First-principles data

- amorphous gallium zinc oxide with an atomic Ga:Zn ratio of 2:1, Ga atom (bonded to 4 O and 1 H; to 5 O without the defect; 1.83 Å from the defect) at an O vacancy holding one H (charge +1; as H on metal; the missing O was bonded to 3 Ga; nearest metals Ga at 1.8 Å, Ga at 1.9 Å, Ga at 2.9 Å, Ga at 3.5 Å and Zn at 3.5 Å): r²SCAN (remark: not checked against measurements; a learned potential made the glass; without the cell's charged background, about 0.2 eV higher per unit of positive charge; with the core hole its sign may differ) initial-state Ga 1s core-level shift (CLS) from the mean Ga binding energy in the defect-free film 0.39 eV, initial-state ΔBE(Ga 1s) vs. the same atom without the defect 0.57 eV
- amorphous gallium zinc oxide with an atomic Ga:Zn ratio of 5:1, Ga atom (neighbours O at 1.92, 1.96, 1.99 and 2.06 Å; H at 1.60 Å; nearest metal Ga at 2.87 Å; 1.6 Å from the defect) at interstitial H (charge -1; as H on metal; nearest metals Ga at 1.6 Å, Zn at 2.0 Å, Ga at 3.1 Å, Zn at 3.1 Å and Zn at 3.2 Å): r²SCAN (remark: not checked against measurements; a learned potential made the glass; usually not the lowest form at this charge; includes a lasting rearrangement of the glass; without the cell's charged background, about 0.2 eV higher per unit of positive charge; with the core hole its sign may differ) initial-state Ga 1s core-level shift (CLS) from the mean Ga binding energy in the defect-free film -0.11 eV, initial-state ΔBE(Ga 1s) vs. the same atom without the defect -0.27 eV